EuH6O16S4 (P-1) / r2SCAN+rVV10 / effective electron mass at 15° to the b* axis 0.54 m_0 / me* (30° from a*) 0.59 m_0 / effective mass of electrons at an angle of 13° to the crystallographic c axis 0.60 m_0
MoO5PbRb (C2/c) / r2SCAN / wavelength of the reflectance dip 570 nm / reflectance R(λ_dip) 9 %